Calculated properties

| formula | theory | remark | result |
|---|---|---|---|
| amorphous Sb16Se70.6Te13.4 | a learned potential | the network and its density may be an artifact of the potential | MCN 2.217 |
| amorphous S53.9Se16.1Sb13As11Si6 | a learned potential | the network and its density may be an artifact of the potential | MCN 2.378 |
| amorphous Se89Sb11 | r2SCAN+rVV10 | - | average coordination number Z 2.109; energy of formation ΔE_f 0.016 eV atom⁻¹ |
| amorphous Se51Te31Sb18 | r2SCAN+rVV10 | - | average coordination number Z 2.305 |
| amorphous S66.6Sb16Si10Te7.4 | a learned potential | the network and its density may be an artifact of the potential | MCN 2.373 |
| amorphous Se76Sb15Ge9 | a learned potential | - | MCN 2.353 |
| amorphous Si0.88H0.12 (mass density 2.167 g cm⁻³) | r2SCAN+rVV10 | a learned potential made the glass | average coordination number Z 3.988 |
| amorphous Se68Sb22Ge10 | a learned potential | - | MCN 2.480 |